{"compound": "Ge", "system": "N–Sn defect pair (NGe–SnGe), C3v-symmetric defect of charge 0, computed at the measured unit-cell dimensions", "method": "RPBE", "average N–Ge bond length (3 bonds of the defect N, 64-site supercell, single k-point) [Å]": 2.106}